Simulation summary

| crystal | space group | system | theory | specific surface energy [J m-2] |
|---|---|---|---|---|
| hexagonal TiFe6Ge6(0001) slab | P6/mmm | a half-occupied layer of Ge termination above Ge | r2SCAN meta-GGA | 1.36 |
| Sr2CaAg2 | P4/mbm | (100) surface, ending in half a plane of Ca over Ag | r2SCAN meta-GGA | 0.57 |
| alpha-rhombohedral boron(10-14) slab | - | B termination above B | r2SCAN meta-GGA | 3.21 |
| cubic La3Pt3Bi4(100) slab | I-43d | a half-occupied layer of La2Pt2 termination above 2 Bi | r2SCAN+rVV10 | 1.11 |